First-principles data

crystal & case & method & remark & ⟨d$_{NN}$⟩ around Pb [Å] & shortest distance from Pb to an atom in its first coordination shell [Å] & longest Pb nearest-neighbor bond length [Å] & distance of Pb from the ideal lattice position [Å] & average nearest-neighbor distance of the replaced atom in the undoped crystal [Å] & mean linear eigenstrain of the cell [%] \\
\hline
cubic In$_2$O$_3$ (space group Ia-3) in which Pb replaces 3.12% of the In atoms (9.5×10²⁰ cm⁻³) & ordered neutral dopant array, site with 6 oxygen neighbours, undoped r2SCAN cell, site symmetry 2 & r²SCAN & not checked against measurements; another form is close in energy, and other methods may prefer it & 2.248 & 2.189 & 2.293 & 0.02 & 2.189 & 0.258 \\